{"compound": "ordered Cd₀.₇₅Hg₀.₂₅S", "space_group": "P1", "system": "Bi_S defect (site 8 of 8), 1 in 16", "method": "HSE06", "calculated gap between the highest occupied and lowest unoccupied levels [eV]": 0.000}
{"compound": "Pb5SSe2Te2", "space_group": "C2/m", "system": "(010) surface, 8.8 Å film", "method": "r2SCAN", "IP [eV]": 4.8}
{"compound": "Pb₆Sn₂Se₃Te₅", "space_group": "Amm2", "system": "neutral V_Te defect (site 4 of 4), 32-atom cell", "method": "r2SCAN", "mean outward NN displacement Δr around the defect [Å]": -0.183, "greatest distance moved by any host atom [Å]": 0.614}
{"compound": "Co₂B", "space_group": "I4/mcm", "system": "Mo_Co defect, 1 in 16", "method": "PBEsol+DMFT", "maximum PM-phase persistent d-shell moment [μ_B]": 0.585, "maximum equal-time d-shell moment [μ_B]": 1.733}
{"compound": "ordered Sn₀.₅Ge₀.₂₅Si₀.₂₅", "space_group": "I2₁2₁2₁", "method": "PET-MAD-S 1.6 (machine-learned potential)", "E_f [eV/atom]": 0.1}
{"compound": "PbAl₂ZrO₆", "space_group": "R3", "method": "DD-r2SCANH", "calculated largest energy gap near the Fermi level [eV]": 5.094, "calculated gap between the highest occupied and lowest unoccupied levels [eV]": 5.094}
{"compound": "TiTaCu₂Ge₄", "space_group": "P4mm", "method": "r2SCAN", "electronic DOS in a window of about ±0.4 eV centered on the Fermi energy [states/eV per atom]": 0.232}
{"compound": "SrSnF₆", "space_group": "R-3", "system": "neutral Sn_Sr defect, 32-atom cell", "method": "HSE06", "calculated largest energy gap near the Fermi level [eV]": 5.452, "calculated gap between the highest occupied and lowest unoccupied levels [eV]": 5.452}
{"compound": "Zr₂TaSe₆", "space_group": "R-3", "system": "sheet, 1 layer", "method": "r2SCAN+rVV10+SOC", "cleavage energy [J m⁻²]": 0.3}
{"compound": "SrMnNiAs₂", "space_group": "I-4m2", "system": "(100)-oriented surface, 8.0 Å film", "method": "r2SCAN", "remark": "doubtful", "work function [eV]": 3.7}
{"compound": "Ti₃Pt₂PdZn₂Al", "space_group": "Amm2", "system": "(010)-oriented surface, 12.8 Å film", "method": "HSE06", "work function [eV]": 4.5}
{"compound": "Mg₂CdZnTe₄", "space_group": "R3m", "method": "AM05", "calculated largest energy gap near the Fermi level [eV]": 1.169, "calculated gap between the highest occupied and lowest unoccupied levels [eV]": 1.169}
{"compound": "Cs₂KMoBr₃Cl₃", "space_group": "Fmm2", "method": "r2SCAN", "remark": "doubtful", "mh* (harmonic average over directions) [m₀]": 3.259}
{"compound": "LaAu2", "space_group": "Imma", "system": "(110) surface, 9.8 Å film", "method": "MS-PBEl", "calculated bandgap [eV]": 0.0}
{"compound": "Rb₂MgZn₂Se₄", "space_group": "C2/m", "system": "(010)-oriented surface, 6.0 Å film", "method": "PET-OMat-S (machine-learned potential)", "surface energy [J m⁻²]": 0.4}
{"compound": "Ti₂Si", "space_group": "I4/mcm", "system": "Zn_Si defect, 1 in 8", "method": "BEEF-vdW", "electronic DOS in a window of about ±0.4 eV centered on the Fermi energy [states/eV per atom]": 0.836}
{"compound": "Cs₂ThIBr₅", "space_group": "I4mm", "method": "HSE06", "electron effective mass m* [m₀]": 1.18}
{"compound": "La₂CuIn₇", "space_group": "P4mm", "system": "neutral V_In defect (site 2 of 5), 30-atom cell, from the pure elements", "method": "PBEsol", "E_f [eV]": -0.3}
{"compound": "Cs₂SbOF₅", "space_group": "I4mm", "system": "(100)-oriented surface, 12.6 Å film", "method": "PBEsol", "surface energy [J m⁻²]": 0.1}
{"compound": "TiCoNi₂Al₂", "space_group": "Cmmm", "system": "(010)-oriented surface, 6.2 Å film", "method": "r2SCAN", "surface energy [J m⁻²]": 1.6}
{"compound": "Hf2CN", "space_group": "R3m", "system": "neutral Hf vacancy (next to 1 C and 3 N), 28-atom cell, from the pure elements", "method": "r2SCAN", "E_f [eV]": 3.9}
{"compound": "CaMg₈Y₃", "space_group": "P3m1", "system": "neutral V_Y defect (next to 12 Mg and 4 Y), 36-atom cell", "method": "HSE06", "electronic DOS in a window of about ±0.4 eV centered on the Fermi energy [states/eV per atom]": 0.708}
{"compound": "LiCuGa₂Se₄", "space_group": "I-42m", "method": "PBEsol", "elastic stiffness constant C44 [GPa]": 29.88, "maximum phonon frequency at Γ (simulation cell) [cm-1]": 388.9, "Poisson's ratio from the Hill-averaged bulk and shear moduli": 0.313, "polycrystalline longitudinal elastic wave velocity vl [km s⁻¹]": 4.172, "aggregate shear-wave velocity VS [km s⁻¹]": 2.176, "ΘD (elastic) [K]": 258.9}
{"compound": "Na₄CoO₄", "space_group": "P-1", "system": "N_O defect (site 4 of 4), 1 in 16", "method": "r2SCAN+rVV10", "remark": "not the ground state", "substitutional energy [eV]": 4.3}